r²SCAN gives the B(C)–B(Si) pair in 4H-SiC (lowest-energy configuration for each charge state) (remark: the pair may not be bound; not checked against measurements) a lowest principal elastic dipole moment at charge -2 and EF = Ev (positive sign: defect expands the lattice) of -4.2 eV, a middle eigenvalue of the elastic dipole tensor, charge state -2, EF at the valence band maximum (positive for lattice expansion) of -3.7 eV and a highest principal component of the elastic dipole tensor, P_max (charge state -2, Fermi level at the valence band maximum, positive for expansion of the host) of 4.5 eV.